Experiment gives TaB2 (P6/mmm) a band gap of 0 eV (metallic, no gap). LDA predicts that AlB2-type TaB$_2$ has a computed band gap E$_g$ of 0.00 eV. r2SCAN predicts that ScAuSi (#187) has a shear modulus of 74 GPa and a Young's modulus of 185 GPa. r2SCAN gives Zn16S15F (I-43m) a bulk elastic modulus of 73 GPa. PBEsol predicts that Cu26Pb (Fm-3m) has an average volume per atom of 11.8 A^3/atom. the study of a defect in HSE06 (on r²SCAN+rVV10's structures) gives gallium at an interstitial site in β-V$_2$O$_5$ a HSE06-calculated depth ΔE of the deepest defect level from the closer of E$_c$ and E$_v$ of 0.73 eV. r²SCAN+rVV10 gives the (110) face of antiperovskite Ba$_3$SnO (#221) a surface energy of 0.65 J/m². LDA predicts that the (201) face of Sc$_2$Au (#62) has an electron work function of 3.64 eV. r2SCAN predicts that FeSi31 (I-43m) has an average volume per atom of 20.2 A^3/atom. HSE06 gives TiSi$_{31}$ (#217) a computed band gap E$_g$ of 1.17 eV. r²SCAN+rVV10 predicts that the (110) face of Au$_2$HfAl (#225) has a surface energy of 1.66 J/m². r²SCAN+rVV10 predicts that the (100) surface of Ta2OsB2 (P4/mnc) has a surface energy of 3.81 J/m². r2SCAN gives Ga$_{27}$As$_{26}$P (#216) a magnetic moment per atom of 0.00 μB/atom. r2SCAN predicts that the (110) face of HfSi$_{31}$ (#217) has an IP of 5.21 eV. r2SCAN gives the (111) surface of GeSi31 (I-43m) (remark: may be polar) a surface energy of 1.67 J/m². r²SCAN+rVV10 gives the (111) face of Sc$_3$AlO (#221) a surface energy of 1.61 J/m². In the lab, ZnS (F-43m) shows a density of 4.1 g/cm³ (β (cubic), theoretical density) and a cohesive energy of 609 kJ/mol (zinc blende). r2SCAN predicts that zincblende ZnS has a theoretical density of 4.13 g/cm3, a ΔE vs. competing phases of -599 meV atom⁻¹ and a cohesive energy (E$_{coh}$) of 3.19 eV per atom. r²SCAN+rVV10 gives Li$_2$RhIn (#216) a theoretical density of 6.33 g/cm3, a ΔE vs. competing phases of -21 meV atom⁻¹, a cohesive energy (E$_{coh}$) of 3.31 eV per atom and a N(E$_F$) of 0.33 per eV per atom. r2SCAN gives Zn16AsS15 (I-43m) a ΔH$_f$ of -0.89 eV per atom. r2SCAN predicts that the (211) surface of ScAu2In (Fm-3m) has a surface energy of 1.12 J/m². r2SCAN predicts that Ca$_{15}$PdS$_{16}$ (#229) has a bulk elastic modulus of 63 GPa. r²SCAN+rVV10 gives SrGaSiH (P3m1) a theoretical density of 4.19 g/cm3, a ΔE vs. competing phases of -21 meV atom⁻¹ and a cohesive energy (E$_{coh}$) of 3.56 eV per atom. r²SCAN+rVV10 gives the (10-14) surface of Sr2AgO2Cl (R-3m) an IP of 4.26 eV. r²SCANh gives Ga$_{16}$PN$_{15}$ (#156) a ΔH$_f$ of -0.59 eV per atom. r²SCAN+rVV10 gives the (110) surface of HfAu2Zn (Fm-3m) an electron work function of 4.42 eV.